Crystal  Symmetry  Case  Functional  Remark  Work function [eV]
Fe2SrP2(101) slab  #139  10.7 Å thick film  DFT (r2SCAN)  doubtful  4.28
Sc2PAs  R-3m  (11-20) surface, 7.5 Å film  DFT (r2SCAN)  -  4.22